Simulation summary

DFT (PBE) run on monoclinic Ir₃ReY₂B₄ (C2) finished: V/N = 14.9 Å³/atom
r2SCAN meta-GGA run on U2Co3Si (P63/mmc) finished: maximum local moment m_max = 0.90 μ_B, μ0M = 0.00 T, magnitude of the spin polarisation of the Fermi-level density of states = 0.0 %
r2SCAN meta-GGA run on tetragonal ordered Hg₀.₅Zn₀.₅S (I-42d) finished: V/N = 22.5 Å³/atom
r2SCAN+U, with Eu²⁺ and U = 5 eV run on PbEu2SnTe4 (P4/mmm) finished: lowest-lying empty 4f level position calculated with r2SCAN + Hubbard U = 9.2 eV, top of the occupied 4f states (r2SCAN+U) = -1.1 eV
DFT (PBE) run on tetragonal Be₂BaSi₂ (I4/mmm) finished: V/N = 17.6 Å³/atom
HSE06 hybrid DFT run on Sc3SbI6 (P-6) finished: calculated E_gap = 1.13 eV
r2SCAN meta-GGA run on LaMgZn2 (Cmcm) finished: V/N = 23.0 Å³/atom
r2SCAN+D4 with independent particles and HSE06's gap, where absorption reaches 1 per μm run on triclinic MoNICl₂ (P-1), gap: HSE06, wavelength: 589, thickness: 500 finished: absorption onset (α = 1 μm⁻¹) = 1.54 eV
r2SCAN+U run on tetragonal perovskite MnKF₃ (I4/mcm) finished: formation energy = -3.04 eV/atom
the Bethe-Salpeter equation (on r2SCAN's bands) run on LaSiBO₅ stillwellite (P3₁) finished: lowest singlet exciton binding energy from the Bethe–Salpeter equation = 1.200 eV, energy offset ΔE of the lowest optically bright exciton from the lowest singlet state = 307 meV, splitting between the lowest singlet and the first non-dark singlet = 0.000 meV, first bright exciton's total oscillator strength = 0.17 per nm³, polarization-maximized oscillator strength of the lowest bright excitonic transition = 0.2 per nm³, exciton singlet–triplet splitting = 8.2 meV
r2SCAN+rVV10 run on orthorhombic CuLuCsSe₃ (Cmcm) finished: density = 6.11 g/cm³, E_hull (compound itself excluded from the hull) = 25 meV atom⁻¹, energy of cohesion = 4.30 eV/atom, total density of states (TDOS) at EF = 0.68 per eV per atom
r2SCAN+U+rVV10 run on monoclinic Fe₂Tl₃Br₂Cl₇ (C2/m) finished: V/N = 25.7 Å³/atom